Simulation summary

Q: What does r2SCAN meta-GGA give for the neutral germanium vacancy (site 5 of 6) in Ge<sub>3</sub>Si (space group P3m1) (32-atom cell, Ge-rich growth conditions) (remark: doubtful)?
A: The energy of formation is 2.61 eV.

Task: estimate the GGA-PBE result for a neutral Al vacancy in alpha-CaAlF5 (space group C2/c) (28-atom cell, from the pure elements).
Answer: energy of formation 16.66 eV

Q: What does DFT-LDA give for neutral interstitial fluorine in Hg<sub>2</sub>Sb<sub>2</sub>Te<sub>5</sub> (space group P-3m1) (36-atom cell, chemical potentials of the pure elements) (remark: doubtful: it includes the strain energy of another functional's geometry)?
A: The energy of formation is -1.72 eV.

Task: estimate the DFT-LDA result for a neutral gallium-on-aluminum antisite (next to 2 P and 2 Sb) in Al<sub>2</sub>Ga<sub>2</sub>PSb<sub>3</sub> (space group Amm2) (32-atom cell, chemical potentials of the pure elements) (remark: doubtful: it includes the strain energy of another functional's geometry).
Answer: energy of formation 0.28 eV

Task: estimate the PET-MAD-S 1.6 (machine-learned potential) result for a neutral H interstitial in PbSiGe2 (space group R3m) (28-atom cell, from the pure elements).
Answer: energy of formation 0.73 eV

Q: What does GGA-PBEsol give for the neutral cobalt vacancy (6-fold site) in spinel Co<sub>3</sub>O<sub>4</sub> (28-atom cell, O-rich growth conditions) (remark: not the ground state)?
A: The energy of formation is -0.51 eV.

Task: estimate the GGA-PBE result for the neutral gallium vacancy (4-fold site) in Ga<sub>2</sub>NAs (space group P3m1) (36-atom cell, chemical potentials of the pure elements) (remark: doubtful: it includes the strain energy of another functional's geometry).
Answer: energy of formation 0.08 eV

Q: What does r2SCAN meta-GGA give for the neutral gallium vacancy in GaBP<sub>2</sub> (space group R3m) (28-atom cell, chemical potentials of the pure elements) (remark: doubtful: it includes the strain energy of another functional's geometry)?
A: The energy of formation is 2.01 eV.

Task: estimate the GGA-PBE result for neutral interstitial indium in In<sub>2</sub>Ga<sub>3</sub>As<sub>5</sub> (space group R3m) (30-atom cell, chemical potentials of the pure elements).
Answer: energy of formation 2.25 eV

Task: estimate the r2SCAN+rVV10 result for the neutral aluminum vacancy in GaAlNAs (space group R3m) (28-atom cell, chemical potentials of the pure elements) (remark: doubtful: it includes the strain energy of another functional's geometry).
Answer: energy of formation 0.98 eV

Q: What does vdW-DF-cx give for neutral interstitial hydrogen in WMoSe<sub>4</sub> (space group P-6m2) (24-atom cell, chemical potentials of the pure elements) (remark: doubtful: it includes the strain energy of another functional's geometry)?
A: The energy of formation is 0.93 eV.

Task: estimate the GGA-PBE result for a neutral Al-on-P antisite (4-fold site) in AlB4N3P2 (space group Cm) (30-atom cell, from the pure elements) (remark: doubtful: it includes the strain energy of another functional's geometry).
Answer: energy of formation 1.17 eV

Q: What does MACE-MPA-0 (machine-learned potential) give for neutral interstitial hydrogen in BCT-ZnO (32-atom cell, Zn-rich growth conditions)?
A: The energy of formation is 0.58 eV.

Q: What does MACE-MPA-0 (machine-learned potential) give for a neutral indium-on-silver antisite (site 2 of 4) in AuAg<sub>9</sub>In<sub>2</sub> (space group P4/mmm) (24-atom cell, chemical potentials of the pure elements)?
A: The energy of formation is 0.22 eV.

Q: What does LAK give for neutral interstitial hydrogen in fluorite-type SrCl<sub>2</sub> (space group Fm-3m) (24-atom cell, Sr-rich growth conditions) (remark: doubtful: it includes the strain energy of another functional's geometry)?
A: The energy of formation is 2.24 eV.

Task: estimate the r2SCAN meta-GGA result for neutral interstitial lithium in Ti<sub>5</sub>SiN<sub>8</sub> (space group I-4) (28-atom cell, chemical potentials of the pure elements).
Answer: energy of formation -0.02 eV